Computed values

formula, functional, shortest bond between an Ru atom of the adsorbate and an Ru atom of the surface [Å], nearest-neighbour O_ads–Ru_surf distance [Å], r(Ru–O) within the adsorbate [Å]
RuO adsorbed on Ru(10-15), rev-vdW-DF2, 2.48, 2.06, 2.00